First-principles data

Crystal; Space group; System; Theory; Remark; net spin moment [μ_B/atom]
MnFe6Co; P4/mmm; +0.75% uniaxial strain along [001]; DFT (PBEsol); -; 2.00
rhombohedral CuGeO₃; No. 161; -; DFT (PBEsol); -; 0.20
tetragonal Ag₂FeCuAs₂O₈; No. 81; -; AM05; doubtful: the cells may be in different spin or electronic states, so their differences needn't come from the stated change; 0.31
tetragonal Ba₂FeTaO₆; No. 123; +1.6% biaxial strain in the (001) plane, other dimensions held; r2SCAN meta-GGA; not the ground state; 0.48
orthorhombic MnPt₅; No. 38; -; HSE06 hybrid DFT; -; 0.23
tetragonal FePt₂Ni; No. 123; +2.25% shear strain between [110] and [001]; HSE06 hybrid DFT; -; 1.41
tetragonal Cs₂MnBr₄; No. 139; -; r²SCAN+rVV10; not the ground state; 0.71
CmPt2; Fd-3m; -0.5% uniaxial strain along [111]; DFT (PBEsol); -; 2.31